Crystal  System  Method  Remark  Ionization potential (IP) [eV]
HfZrSeS3O2  two-dimensional crystal, -1% biaxial strain in its plane  HSEsol  doubtful  5.77